Calculations on Hf₂TiVMo₈ (P4̄m2, no. 115) with vdW-DF (remark: doubtful: it includes the strain energy of another functional's geometry) yield a mixing enthalpy with respect to P4̄m2 TiV₃Mo₈ and P4̄m2 Hf₃TiMo₈ of 2.694 meV/atom.